At the PBE+D3(BJ) level, orthorhombic SiS₂ (-2.4% biaxial strain in the (100) plane) shows a distance from S to its farthest first-shell neighbor of 2.132 angstrom and a strain component in the direction normal to (100) of 1.545 %.